First-principles data

formula & symmetry & system & method & result \\
\hline
In6Sn7(10-11) surface & R-3m, #166 & 10.9-Å-thick slab & TASK & near-Fermi-level density of states (DOS, window half-width ≈ 0.2 eV) 0.422 states/eV per atom \\
CrZn3Ir5 & Imm2 & - & r2SCAN & calculated density 16.08 g/cm3; average nearest-neighbor distance 2.633 angstrom; lattice constant a 3.787 angstrom; b lattice parameter 8.283 angstrom; unit-cell edge length c 7.963 angstrom; average distance between Ir and its 12 nearest neighbours 2.700 angstrom \\
La2CoCuC & P4/mmm, #123 & platinum-on-copper substitution, 1 out of 6 & r2SCAN & near-Fermi-level density of states (DOS, window half-width ≈ 0.4 eV) 0.542 states/eV per atom \\
α-MoB2(11-20) surface & - & 6.0-Å-thick slab & r2SCAN & specific surface energy 2.17 J m-2 \\